Calculated properties

Compound & Theory & Remark & Rate constant k(25 °C) per path for hops along the step's lower edge [s⁻¹] & Rate constant k(100 °C) per path for hops along the step's lower edge [s⁻¹] & Rate constant k(250 °C) per path for hops along the step's lower edge [s⁻¹] & Rate constant k(400 °C) per path for hops along the step's lower edge [s⁻¹] \\
\hline
a single Cu adatom at a close-packed step of Ir(100) & transition-state theory on RPBE with r2SCAN+rVV10's prefactor & the same calculation in r2SCAN+rVV10 missed its lab check on barriers & 19000 & 960000 & 8.6e+07 & 1e+09 \\
a single Co adatom at an A step (with a square microfacet) of Al(111) & transition-state theory on PBEsol with r2SCAN+rVV10's prefactor & the same calculation in r2SCAN+rVV10 missed its lab check on barriers; the adatom is metastable, as it's lower once it enters or rearranges the surface & 0.00070 & 1.2 & 5800 & 640000 \\
single Cu adatom at an Mg-substituted B-type step of Cu(111), with every second edge atom replaced by Mg & transition-state theory on r2SCAN+rVV10 & this method missed its lab check on barriers; the adatom is metastable, as it's lower once it enters or rearranges the surface; the added element's arrangement is assumed & 96000 & 3e+06 & 1.5e+08 & 1.3e+09 \\
one adsorbed Ru atom at a B-type step (triangular, {111}-like step face) on Ru(0001) & transition-state theory on RPBE with PBEsol's prefactor & the same calculation in r2SCAN+rVV10 missed its lab check on barriers; functionals disagree on its spin & 200 & 19000 & 3.3e+06 & 5.9e+07 \\
isolated Ir adatom at the B-type step (triangular microfacet) on Rh(111) & transition-state theory on r2SCAN+rVV10 with PBEsol's prefactor & this method missed its lab check on barriers; the adatom is metastable, as it's lower once it enters or rearranges the surface; the slab's magnetism may be an artefact & 0.014 & 8.9 & 15000 & 890000 \\
one adsorbed Ni atom at a B-type step (triangular, {111}-like step face) on Ni(111) & transition-state theory on r2SCAN+rVV10 with RPBE's prefactor & this method missed its lab check on barriers & 200000 & 5.1e+06 & 2e+08 & 1.6e+09 \\
isolated Mo adatom at the B-type step (triangular microfacet) on Au(111) & transition-state theory on r2SCAN+rVV10 & this method missed its lab check on barriers; the adatom is metastable, as it's lower once it enters or rearranges the surface & 210000 & 5.4e+06 & 2.2e+08 & 1.7e+09 \\
one adsorbed Mo atom at a step along the close-packed direction of Mo(110) with an alternating Mo–Sb edge & transition-state theory on r2SCAN+rVV10 & this method missed its lab check on barriers; the adatom is metastable, as it's lower once it enters or rearranges the surface; the slab's magnetism may be an artefact; the added element's arrangement is assumed & 0.59 & 190 & 140000 & 5.4e+06 \\
single Mo adatom at a densely packed step edge of W(110) & transition-state theory on r2SCAN+rVV10 & this method missed its lab check on barriers; the slab's magnetism may be an artefact & 0.099 & 51 & 64000 & 3.3e+06 \\
single Ru adatom at a close-packed step of fcc Co(100) & transition-state theory on r2SCAN+rVV10 with RPBE's prefactor & this method missed its lab check on barriers; the adatom is metastable, as it's lower once it enters or rearranges the surface & 1.5e+07 & 1.7e+08 & 2.6e+09 & 1.2e+10 \\